* Y3TaO7 (P-1), chlorine-on-oxygen substitution (Cl_O) (site 1 of 7), 1 in 28: DFT-PBEsol computed largest gap near E_F 3.451 eV, computed energy separation between the highest filled and lowest empty states 0.400 eV
* Cd6SSeTe4 (Cm), neutral cadmium vacancy (V_Cd) (site 5 of 6), 24-atom cell, from the pure elements: DFT-PBEsol formation enthalpy 2.87 eV
* ordered GaP0.4As0.2Sb0.4 (Imm2): r²SCAN+rVV10 V/N 23.7 Å3/atom
* ZrRu2Si2 (I4/mmm): MACE-MPA-0 (machine-learned potential) formation energy -0.78 eV per atom
* 3R-MoS2 (R3m), arsenic-on-molybdenum substitution (As_Mo), 1 in 16: HSE06+D3(BJ) (remark: doubtful: it includes the strain energy of another functional's geometry) substitution energy E_sub 6.10 eV
* SrSn4 (C2/c), antimony-on-tin substitution (Sb_Sn) (11-fold site), 1 in 24: DFT-r2SCAN cell length a 4.658 Å, unit-cell parameter b 17.48 Å, c lattice constant 7.128 Å, mean distance between the dopant and its 11 nearest neighbours 3.396 Å, per-atom volume change ΔV/V_0 0.106 %
* Cd2ZnS2Te (010) (Imm2), 6.3 Å film: HSE12+SOC computed VBM–CBM gap 2.08 eV
* LuAu3 (Pmmn), (100) surface, 9.8 Å film: r²SCAN+rVV10 surface energy 1.37 J/m^2
* ordered Mg0.5Zn0.5S0.625Te0.375 (P3m1), arsenic-on-tellurium substitution (As_Te) (site 3 of 3), 1 in 9: DFT-HSE06 computed largest gap near E_F 0.807 eV, computed energy separation between the highest filled and lowest empty states 0.000 eV
* PtSbSe (110) (Pmn21), 9.6 Å film: DFT-PBEsol computed VBM–CBM gap 0.00 eV
* chalcopyrite CdGeP2, titanium-on-cadmium substitution (Ti_Cd), 1 in 8: r²SCAN+rVV10 total spin moment per cell 2 Bohr magnetons, maximum spin magnetic moment on a single atom 1.239 Bohr magnetons
* LuInTeSe (Cm): PET-OMAD-S (machine-learned potential) θ_D from elastic constants 147.8 K
* MgScHfFe (110) (P4mm), 6.5 Å film: DFT-r2SCAN surface energy 1.48 J/m^2
* ordered In0.75Al0.125Ga0.125Sb (Amm2): DFT-r2SCAN average bond length from Al to its 4 closest atoms 2.685 Å
* Mg5Ni3O8 (R-3m), neutral oxygen vacancy (V_O) (next to 3 Mg and 3 Ni), 32-atom cell, from the pure elements: BEEF-vdW (remark: doubtful: it includes the strain energy of another functional's geometry) formation enthalpy 4.29 eV
* VGaO3 (Cmcm), (010) surface, 18.1 Å film: DFT-r2SCAN (remark: not the ground state; doubtful: the cells may be in different spin or electronic states, so their differences needn't come from the stated change) electron affinity χ 3.61 eV
* TiPt3S3Te4Se (Cm): r²SCAN+D3(BJ) density of electronic states g(E) within roughly 0.4 eV on either side of the Fermi level 0.234 states/eV per atom, alloy formation enthalpy from the Cm parent compounds TiPt3S3Se5 and TiPt3S3Te5 1.862 meV per atom
* Cs2PoI6 (Fm-3m), (111) surface, 20.3 Å film: GAM surface energy 0.06 J/m^2
* MgNi2Si2, (100) film, about 11 Å thick (on the ordered crystal's own axes), with Cd for the outermost Mg: DFT-PBEsol work function 4.85 eV
* Sc2Bi2Sb2Te9, neutral tellurium vacancy (V_Te) (site 3 of 9) in a sheet, 30-atom cell, from the pure elements: DFT-PBEsol formation enthalpy 1.82 eV
* NaO2Cl (C2/c), (100) surface, 5.8 Å film: DFT-HSE06 computed minimum direct band gap 4.963 eV
* V2In (I4/mmm): DFT-HSE06 V/N 15.7 Å3/atom
* IrO2 (Pa-3), phosphorus-on-oxygen substitution (P_O), 1 in 16: r²SCAN+rVV10 density of electronic states g(E) within roughly 0.4 eV on either side of the Fermi level 0.586 states/eV per atom
* MgY3O (R-3m), calcium-on-magnesium substitution (Ca_Mg), 1 in 7: DFT-PBEsol density of electronic states g(E) within roughly 0.4 eV on either side of the Fermi level 0.823 states/eV per atom
* alpha-TeO2 (101) (P41212), 4.1 Å film: TM (remark: doubtful: it includes the strain energy of another functional's geometry) surface energy 0.35 J/m^2
* Hf5NbRu6 (Immm): DFT-PBEsol formation energy -0.66 eV per atom
* ordered CdS0.25Se0.75 (Amm2): LAK (remark: doubtful: it includes the strain energy of another functional's geometry) formation energy -0.84 eV per atom
* ZrSn2Se6 (P-3m1), neutral tin antisite on the zirconium site (Sn_Zr), 36-atom cell, from the pure elements: PET-OMat-S+D3(BJ) (machine-learned potential) formation enthalpy 3.37 eV
* SrI2 (R-3m), Br substituting for I (site 2 of 2), 1 in 16: HSE06+D3 (remark: doubtful: two programs disagree under rVV10) c lattice constant 42.42 Å
* HgO (C2/c), neutral hydrogen interstitial (H_i), 36-atom cell, Hg-rich: optB88-vdW (remark: doubtful: it includes the strain energy of another functional's geometry) formation enthalpy -0.10 eV
* Sc2NiGa (P4/mmm): DFT-r2SCAN cell length a 3.235 Å, c lattice constant 6.546 Å
* YZrMo4 (F-43m), neutral Mo vacancy, 24-atom cell: DFT-r2SCAN mean radial shift ⟨Δr⟩ of the defect's first neighbours (negative if inward) 0.003 Å, maximum change in position of a host atom 0.097 Å